DFT results

## amorphous InGaZnO$_{4}$, Zn atom (bonded to 4 O; 3.27 Å from the defect) at interstitial H (charge +1; as a hydroxyl; nearest metals In at 2.6 Å, Ga at 2.7 Å, Zn at 2.7 Å, Zn at 2.8 Å and Ga at 3.0 Å)
HSE06 on r2SCAN geometries results
remark: such values missed their lab check; a learned potential made the glass
quadrupole coupling C_Q of ⁶⁷Zn: 16.1 MHz